Computed values

InBP2 in P-4m2, tetragonal, tin dopant on an indium site (Sn_{In}), 1 out of 8 | DFT (PBE) (remark: doubtful) | unit-cell parameter c 5.587 angstrom
FeRb4SbCl12 in P4/mmm, tetragonal, neutral vacant chlorine site (Va_{Cl}) (site 2 of 4), vs. pure elements, 36 atoms/cell | DFT (PBEsol) (remark: doubtful: it includes the strain energy of another functional's geometry) | E_form 1.04 eV
Ta2SiGe in Pmm2, orthorhombic, neutral vacant tantalum site (Va_{Ta}) (next to 4 Ge, 2 Si and 6 Ta), 32 atoms per supercell | DFT (LDA) | mean density of states in a window of roughly ±0.4 eV centred on EF 0.522 states/eV per atom
Pd in Fm-3m, (001) surface, 15.5 Å film | DFT (PBEsol) | mean density of states in a window of roughly ±0.2 eV centred on EF 2.183 states/eV per atom